Calculated properties

compound  symmetry  theory  remark  result
brannerite UTi₂O₆  -  r2SCAN+U  -  U local moment 1.68 Bohr magnetons
Y₂FeRh₂Ir₂B₄  Fmmm  r²SCAN  -  Fe–B nearest-neighbor distance 2.02 angstrom; Ir–B nearest-neighbor distance 2.14 angstrom; Rh–B nearest-neighbor distance 2.22 angstrom; Y–B nearest-neighbor distance 2.96 angstrom
Mn₆AlSi  P4/mmm  r²SCAN  metallic, and in good metals electrons carry most of the heat  bulk modulus divided by modulus of rigidity 1.44; vl 6.20 km s⁻¹; vt 3.72 km s⁻¹; mean sound velocity vm 4.12 km s⁻¹; Debye characteristic temperature 526 K; minimal lattice thermal conductivity (k_min) 1.4 W m⁻¹ K⁻¹
Ca₃LaGa₂  Pmc2₁  r²SCAN  -  elastic modulus c44 8.4 GPa; elastic modulus c55 29.2 GPa; elastic modulus c66 21.8 GPa
LaYNi₂  Amm2  r²SCAN  -  La-5d N(EF) per eV per La atom 0.74; La-4f N(EF) per eV per La atom 0.088; Y-4d N(EF) per eV per Y atom 0.77; Ni-3d N(EF) per eV per Ni atom 0.28
CaLaRhPt  Amm2  r²SCAN  -  elastic modulus c44 26.6 GPa; elastic modulus c55 32.6 GPa; elastic modulus c66 28.4 GPa
TiP2S6  P42/m  r²SCAN  -  conduction-band density-of-states effective mass 1.9 m_e; Nc at 300 K 6.7e+19 cm^-3; energy separation between the two lowest conduction bands 0.11 eV; effective mass (holes) 0.78 m_e; hole density-of-states effective mass 3.1 m_e; Nv at 300 K 1.4e+20 cm^-3
BaCa₂Zn₂Si₂  R-3m  r²SCAN  -  average volume of barium atoms by Bader partitioning 29.7 Å³; average volume of calcium atoms by Bader partitioning 15.2 Å³; average volume of zinc atoms by Bader partitioning 23.5 Å³; average volume of silicon atoms by Bader partitioning 31.6 Å³
Ca₂LaIr  Cmcm  r2SCAN+rVV10  -  mean net atomic charge of Ca from Bader analysis 1.08 e; mean net atomic charge of La from Bader analysis 0.48 e; mean net atomic charge of Ir from Bader analysis -2.63 e
RbAl(NH₂)₄  P4/n  r2SCAN + spin-orbit coupling  -  hole-band spin splitting 0.00 meV; k-linear spin-splitting coefficient of the valence band 0.00 eV Å; spin splitting ΔCB 0.00 meV; linear spin-splitting coefficient of the conduction band 0.00 eV Å
Cs₂AsBr₅  I4mm  r2SCAN+rVV10  -  average volume of cesium atoms by Bader partitioning 38.0 Å³; average volume of arsenic atoms by Bader partitioning 18.7 Å³; average volume of bromine atoms by Bader partitioning 38.5 Å³
MnPd₄Cu₂Te  R-3m  r²SCAN  -  largest local spin moment inside an integration sphere 4.19 Bohr magnetons